the Pt(001)/P4mm-BaTiO$_{3}$(001)/Pt(001) junction in short circuit (9 cation planes thick, ending in TiO2, fcc Pt strained to fit the film, abrupt single-domain model, polarity named as it started, planes counted from the interface that the polarization points away from) was studied in r2SCAN+rVV10 (remark: not checked against measurements; the film lost most of its polarization as it relaxed), where its DOS at the Fermi level in cation layer 7 equals 0.060 per eV per cation, its DOS at the Fermi level in cation layer 8 equals 0.011 per eV per cation and its DOS at the Fermi level in cation layer 9 equals 0.17 per eV per cation.